Calculated properties

At the HSE06 level, neutral antisite scandium on the magnesium sublattice in PtScMg (Pnma, No. 62) (cell size N_atoms = 24) shows a D(E) averaged from about 0.4 eV below to about 0.4 eV above EF of 0.526 states/eV per atom.
According to HSE06, a neutral germanium vacancy (site 5 of 5) in ordered GeSe0.4Te0.6 (Cm, No. 8) (cell size N_atoms = 30) has a theoretical HOMO-LUMO gap of 0.000 eV.
According to LDA, a neutral palladium vacancy (site 3 of 5) in SnPd14Sb (P4/mmm, No. 123) (cell size N_atoms = 32) has a D(E) averaged from about 0.4 eV below to about 0.4 eV above EF of 1.028 states/eV per atom.
At the AM05 level, the (001) Ni2Co5 surface (C2/m, No. 12) (16.2 Å slab) shows a total magnetic moment per atom of 1.39 μB/atom.